First-principles data

Task: estimate the r2SCAN with a full core hole result for an O atom (neighbours Zn at 1.89 Å (which has 4 O), Zn at 1.99 Å (4 O), In at 2.08 Å (5 O)) in amorphous InGaZnO4 with a low mass density of 5.24 g cm⁻³ (defect-free, quenched sample 6, 1 eV broadening, energy scale calibrated to ZnO's measured peak) (remark: such values missed their lab check; a learned potential made the glass).
Answer: E_onset (O K-edge, σ = 0.25 Mb) 531.17 eV, E_centroid (O K-edge XAS, 528–548 eV) 538.50 eV, O K-edge XAS peak position (1st of 2 peaks) 533.7 eV and energy of the 2nd of 2 peaks in the O K-edge XANES 541.3 eV

Q: What does r2SCAN with a full core hole give for an O atom (neighbours In at 2.00 Å (which has 5 O), In at 2.04 Å (6 O), In at 2.19 Å (6 O)) in amorphous In-Ga oxide (In:Ga = 2:1) (defect-free, quenched sample 8, 1 eV broadening, energy scale calibrated to ZnO's measured peak) (remark: such values missed their lab check; a learned potential made the glass)?
A: The E_onset (O K-edge, σ = 0.25 Mb) is 531.52 eV, the E_centroid (O K-edge XAS, 528–548 eV) is 538.45 eV, the O K-edge XAS peak position (1st of 4 peaks) is 533.1 eV, the energy of the 2nd of 4 peaks in the O K-edge XANES is 536.2 eV, the hν at O K-edge XAS peak 3 of 4 is 537.9 eV and the energy of the 4th of 4 peaks in the oxygen K-edge X-ray absorption spectrum is 544.8 eV.

Task: estimate the r2SCAN with a full core hole result for the O atom (of those within 4 Å) whose 1s level changes most at an O vacancy (charge +2) in amorphous multicomponent oxide with In, Ga and Zn cations in a mole ratio of 1:4:1 (remark: such values missed their lab check; a learned potential made the glass; most sites include a lasting rearrangement of the glass).
Answer: photon energy at which the O K-edge absorption cross-section rises to 0.25 Mb (mean of 34 sites, 1 eV broadening, calibrated on the experimental ZnO peak) 532.22 eV, lowest O K-edge XAS onset energy among 34 sites (at a cross section of 0.25 Mb, broadened by 1 eV, aligned to the experimental ZnO peak) 531.31 eV, O K-edge onset (σ = 0.25 Mb, 1 eV broadening, calibrated to expt. ZnO peak, max. of 34 sites) 533.32 eV, 1σ(E_onset) for O K-edge absorption over 34 sites 0.55 eV, site-averaged oxygen K-edge X-ray absorption onset for the 4 atoms bound to 2 gallium and 1 zinc (taken at 0.25 Mb after 1 eV broadening and calibration to the experimental peak of ZnO) 532.15 eV and O K-edge onset for O bonded to 3 Ga (σ = 0.25 Mb, 1 eV broadening, calibrated to expt. ZnO peak, avg. of 11 sites) 532.55 eV